Computed values

Task: estimate the rVV10 result for Sc₂CH₂ [P3̄m1].
Answer: B_0 117 GPa

Task: estimate the rVV10 result for HfZrSnS6 [Cm] (+2% biaxial strain in the (001) plane).
Answer: elastic strain energy 7.918 meV atom⁻¹ and average in-plane stress (tensile positive) 2.632 GPa

Task: estimate the PET-OMat-S (machine-learned potential) result for Sc₂RuPd [P4/mmm].
Answer: C44 47.53 GPa, ν_H 0.307, longitudinal wave velocity of the polycrystalline aggregate 5.182 km s⁻¹, polycrystalline transverse sound velocity 2.734 km s⁻¹ and θ_D from the mean sound velocity 351.5 K

Q: What does PET-MAD-S 1.6 (machine-learned potential) give for MgZnSi₂Sb₄ [I4̄]?
A: The formation energy from the elements is -0.06 eV/atom.